At the rev-vdW-DF2 level, the V_N⁰ defect (next to 2 Hf and 4 Ti) in C2HfN3Ti4 (C2/m) (30-atom cell, from the pure elements) (remark: doubtful: it includes the strain energy of another functional's geometry) shows a defect formation enthalpy ΔH_f of 3.34 eV.
According to DFT-LDA, Te substituting for Zn in ilmenite-type ZnGeO3 (R-3) (1 in 8) (remark: doubtful: it includes the strain energy of another functional's geometry) has a substitution energy E_sub of 5.48 eV.